DFT results

## Pt2GeSi (P21)
PBE results
mean distance between the Pt site and its first-shell neighbors: 2.889 Å